DFT results

With DFT (PBEsol), we obtain for SrZnPdGe2 [I-4m2] (on the lattice of SrMgPdGe2) a basal-plane resistivity due to electron-phonon scattering at 300 K of 26.62 μΩ-cm, a c-axis resistivity due to electron-phonon scattering at 300 K of 23.61 μΩ-cm, an electron-phonon mass enhancement parameter λ of 0.455 and an electron MFP at 300 K of 6.537 nm.

Calculations on TaNb2S6H3 [Cm] with r2SCAN+D3(BJ) yield a directionally averaged hole effective mass (harmonic mean) of 0.887 mₑ.

With MACE-MPA-0 (machine-learned potential), we obtain for WSe3 [Im-3] (-3% biaxial strain in the (001) plane) a cell volume per atom of 22.2 Å^3/atom.

Calculations on ordered ScAl0.25Ga0.75 [Cm] with r2SCAN meta-GGA yield a DOS within ~0.2 eV of EF of 0.851 states/eV per atom.

Calculations on TaIrNi [P6_3/mmc] with PET-OMat-S (machine-learned potential) yield a compression modulus of 263 GPa.

Calculations on Al2GeTe [I-42d] with DFT-LDA yield a directionally averaged hole effective mass (harmonic mean) of 0.198 mₑ.

Calculations on LiTiRhSn [F-43m] with DFT (PBEsol) yield a compression modulus of 141 GPa.

Calculations on Sn7GeAs8Se8 [P2] with r2SCAN+D3(BJ) yield a cell volume per atom of 28.9 Å^3/atom.

With MACE-MPA-0+D3(BJ) (machine-learned potential), we obtain for CaMn2O8 [P-3m1] a lowest optical phonon frequency at Γ (imaginary shown as negative) of 39.00 cm^-1.

Calculations on TiTaNbAl5 [P4/mmm] with DFT (PBEsol) yield a ρ(300 K) of 18.3 μΩ-cm.

With r2SCAN+rVV10, we obtain for LaNi2AsN [Cmcm] (remark: doubtful: it includes the strain energy of another functional's geometry) an E_form of -0.90 eV per atom.

With optB88-vdW, we obtain for ordered WSe1.5Te0.5 [P3m1] (-3% biaxial strain in the (0001) plane) a lowest optical phonon frequency at Γ (imaginary shown as negative) of 20.59 cm^-1.